| compound | symmetry | case | method | remark | formation enthalpy [eV atom⁻¹] | experimental value |
|---|---|---|---|---|---|---|
| FeCoZnSi | P4/mmm, tetragonal | 1/1 SL | HSE06 | doubtful: it includes the strain energy of another functional's geometry | 0.1 | - |
| Ba2AlGaSn2H2 | P3m1 | 1 + 1 superlattice | r²SCAN | - | -0.6 | - |
| Mg$_{2}$Pt$_{2}$AlGa | P$\bar{3}$m1, trigonal | 2/2 SL | BEEF-vdW | - | -0.7 | - |
| Pd$_{3}$S | Cmcm, orthorhombic | - | LDA | doubtful: it includes the strain energy of another functional's geometry | -0.3 | - |
| β-MoGe2 | I4/mmm | - | RPA@r2SCAN | - | -0.2 | - |
| MgCdScN | P2/m, monoclinic | 1/1 SL | LDA | doubtful: it includes the strain energy of another functional's geometry | -0.2 | - |
| V$_{2}$InC | P6$_{3}$/mmc, hexagonal | - | SCAN | doubtful: it includes the strain energy of another functional's geometry | -0.4 | - |
| Ag$_{3}$Au$_{3}$Sn$_{2}$ | Pmn2$_{1}$, orthorhombic | 2/2 SL | r²SCAN | - | 0.0 | - |
| K$_{2}$AlRhSeS$_{3}$ | Cm, monoclinic | 2/2 SL | r²SCAN | - | -1.1 | - |
| Hf$_{4}$ZnSn | P4/nmm, tetragonal | 2/2 SL | MACE-MPA-0 (machine-learned potential) | - | -0.2 | - |
| Ti$_{2}$FeIr | Fm$\bar{3}$m, cubic | - | LDA | doubtful: it includes the strain energy of another functional's geometry | -0.7 | - |
| MnCoZn$_{2}$ | P4/mmm, tetragonal | - | MACE-MPA-0 (machine-learned potential) | - | 0.0 | - |
| Cu3 Mo1 Ni3 Ta1 | P3m1, #156 | (2,2) superlattice | r²SCAN | - | 0.1 | - |
| Nb$_{2}$Cd$_{3}$Ir$_{3}$ | R$\bar{3}$m, rhombohedral | 1/1 SL | PET-OMat-S (machine-learned potential) | - | 0.1 | - |
| LaRhBC | P4/nmm, tetragonal | - | HSE06 | doubtful: it includes the strain energy of another functional's geometry | -0.5 | - |
| TiAl$_{2}$ | Cmmm, orthorhombic | - | optB88-vdW | doubtful: it includes the strain energy of another functional's geometry | -0.4 | - |
| Li$_{2}$Au$_{2}$SeS | Amm2, orthorhombic | 1/1 SL | WC | doubtful: it includes the strain energy of another functional's geometry | -0.6 | - |
| Ta6AgAu | P4/mmm | 1 + 1 superlattice | r²SCAN | - | 0.1 | - |
| Nb$_{2}$Mo$_{4}$Co$_{3}$Ru$_{3}$ | Pmm2, orthorhombic | 1/1 SL | SOGGA11 | doubtful: it includes the strain energy of another functional's geometry | 0.1 | - |
| Ba2Sr2SbBiO | Cm | 2 + 2 superlattice | HSE06 | - | -1.6 | - |
| CdSiP$_{2}$ chalcopyrite | - | - | r²SCAN | - | -0.3 | formation enthalpy = -108.8 kJ/mol |
| WAl$_{5}$ | P6$_{3}$22, hexagonal | - | PBEsol | - | -0.2 | - |
| Mn$_{4}$Fe$_{2}$AlGa | Pmmm, orthorhombic | 1/1 SL | PBEsol | - | -0.1 | - |
| W$_{2}$RhAg | P4/mmm, tetragonal | - | PET-MAD-S 1.6 (machine-learned potential) | - | 0.5 | - |